{"formula": "β-Si3N4(0001) with surface group densities of 6.0 nm⁻² for NH2 and 6.0 nm⁻² for NH", "case": "etch step (*N)2(*NH)Ge(NH2) + HCl(g) → (*N)2(*NH)GeCl + NH3(g) (HCl replacing NH2; Ge in place of the reacting Si atom), supercell cross-section 1.50 nm²", "xc": "HSE06-D3(BJ)//r²SCAN+rVV10 with a ωB97M-V cluster correction", "remark": "not checked against measurements; a proton is already shared or passed in the adsorbed state", "E_ads = E(surface + reactant) − E(surface) − E(reactant) [eV]": -0.99}
{"formula": "low-cristobalite SiO2(101) carrying 4.9 single (Q³) SiOH groups per 100 Å²", "case": "reaction O-Sn(NMe2)3* + H2O2 → O-Sn(NMe2)2(OOH)* + HNMe2 (co-reactant's ligand exchange; following O-H* + Sn(NMe2)4 → O-Sn(NMe2)3* + HNMe2; the grafted Sn is bonded to one O of the surface), slab area 1.63 nm² per cell", "xc": "HSE06-D3(BJ)//r²SCAN+rVV10 with a ωB97M-V cluster correction", "remark": "not checked against measurements", "E(pre-reaction complex) − E(surface) − E(gas-phase reactant) [eV]": -0.83, "E_rxn (non-interacting reactants to non-interacting products) [eV]": -0.23, "reaction energy from isolated reactants to adsorbed products (before desorption) [eV]": -1.00, "desorption energy E_des of the gaseous product [eV]": 0.77}
{"formula": "hydrogen-covered germanium (110) surface", "case": "reaction GeH3SiH3(g) + H* → GeH3* + SiH4(g) (exchange with a surface group; the molecule's Ge atom gives one of its own H atoms to the leaving group, and takes the surface's) at a surface Ge atom, periodic surface cell, 1.36 nm²", "xc": "r²SCAN+rVV10", "remark": "not checked against measurements", "adsorption energy before reaction, E(adsorbed) − E(separated) [eV]": -0.24, "reaction energy with both reactants and products at infinite separation [eV]": -0.36, "reaction energy from separated reactants to adsorbed products, before desorption [eV]": -0.50, "E_des of the gaseous product [eV]": 0.14}
{"formula": "Si(100)-(2×1), with one Cl on each dimer atom", "case": "etch step (*Si)2(*SiCl)SiCl + Cl(g) → (*Si)2SiCl2 + *SiCl• (Cl• breaking the Si-Si dimer bond; biaxially strained by +2%), 1.23 nm² cell", "xc": "RPBE//r²SCAN+rVV10", "remark": "not checked against measurements; without the halogen atom's spin-orbit coupling", "E_ads of the reactant prior to reaction (more negative = stronger binding) [eV]": -0.11, "energy of the product relative to the separated reactants [eV]": -0.96}
{"formula": "fluorinated wurtzite ZnO(10-10) with 11.9 F/nm²", "case": "ligand transfer F* + CH3COOH → CH3COO* + HF, which hands CH3COO to a top Zn atom (originally bonded to 4 F and 1 O), 1.34 nm^2 surface supercell", "xc": "r²SCAN+rVV10", "remark": "not checked against measurements; the surface is metastable, as it has a lower form", "E_ads of the reactant prior to reaction (more negative = stronger binding) [eV]": -1.36, "energy of the separated products relative to the separated reactants [eV]": -0.32, "reaction energy from the separated reactants to the adsorbed products, before desorption [eV]": -0.91, "desorption energy (E_des) of the gas-phase product [eV]": 0.58, "overall reaction energy for the lowest-energy surface structure found, separated reactants to separated products [eV]": -0.44}
{"formula": "α-AlF3(01-12) at the hexacoordinated surface site", "case": "ligand transfer F* + Si(CH3)3(NMe2) → NMe2* + SiF(CH3)3, which hands NMe2 to a top Al atom (originally bonded to 6 F), 1.92 nm^2 surface supercell", "xc": "RPBE//r²SCAN+rVV10", "remark": "not checked against measurements", "E_ads of the reactant prior to reaction (more negative = stronger binding) [eV]": 0.55, "energy of the separated products relative to the separated reactants [eV]": 0.62, "reaction energy from the separated reactants to the adsorbed products, before desorption [eV]": 0.25, "desorption energy (E_des) of the gas-phase product [eV]": 0.37, "overall reaction energy for the lowest-energy surface structure found, separated reactants to separated products [eV]": 0.52}
{"formula": "bare InP(110)", "case": "reaction WF6 → WF5* + F* (dissociative adsorption), 1.47 nm² cell", "xc": "HSE06-D3(BJ)//r²SCAN+rVV10", "remark": "not checked against measurements", "adsorption energy before reaction, E(adsorbed) − E(separated) [eV]": -0.86, "E(product) − E(separated reactants) [eV]": -0.49}
{"formula": "clean rutile TiO2(110)", "case": "reaction InMe3 → InMe2* + Me* (dissociative adsorption), periodic surface cell, 1.15 nm²", "xc": "RPBE//r²SCAN+rVV10", "remark": "not checked against measurements; sensitive to the slab's thickness", "adsorption energy before reaction, E(adsorbed) − E(separated) [eV]": 0.37, "E(product) − E(separated reactants) [eV]": 0.09, "reaction energy for the lowest-energy site found, from separated reactants to product [eV]": -0.11}
{"formula": "InF3(01-12) surface", "case": "ligand transfer F* + TiCl4 → Cl* + TiFCl3, which hands Cl to a top In atom (originally bonded to 6 F; already with 1 Cl in place of as many F), 1.17 nm^2 surface supercell", "xc": "RPBE//r²SCAN+rVV10", "remark": "not checked against measurements", "E_ads of the reactant prior to reaction (more negative = stronger binding) [eV]": 0.11, "energy of the separated products relative to the separated reactants [eV]": -0.07}
{"formula": "clean GaAs(111)B-2×2", "case": "reaction Ga(C2H5)3(g) → Ga(C2H5)2* + C2H5* (dissociative adsorption) at two atoms of one trimer (bare As and bare As), 1.66 nm² cell", "xc": "RPBE//r²SCAN+rVV10", "remark": "not checked against measurements", "adsorption energy before reaction, E(adsorbed) − E(separated) [eV]": 0.37, "reaction energy for the lowest-energy site found, from separated reactants to product [eV]": 0.23}
{"formula": "H-covered InN(0001)-2×2 with N adatoms", "case": "reaction B(C2H5)3(g) + H* → B(C2H5)2* + C2H6(g) (exchange with a surface group; the molecule's C atom bonds to the surface group's H atom, and the rest of the molecule stays on the surface) at a surface N adatom, 1.30 nm² cell", "xc": "r²SCAN+rVV10", "remark": "not checked against measurements", "adsorption energy before reaction, E(adsorbed) − E(separated) [eV]": -1.48, "reaction energy with both reactants and products at infinite separation [eV]": -1.49, "reaction energy from separated reactants to adsorbed products, before desorption [eV]": -1.80, "E_des of the gaseous product [eV]": 0.32}
{"formula": "clean (100) surface of TiN", "case": "reaction H2O → OH* + H* (dissociative adsorption), periodic surface cell, 1.16 nm²", "xc": "r²SCAN+rVV10", "remark": "not checked against measurements; its electronic state is in doubt", "adsorption energy before reaction, E(adsorbed) − E(separated) [eV]": -0.72, "E(product) − E(separated reactants) [eV]": -0.58}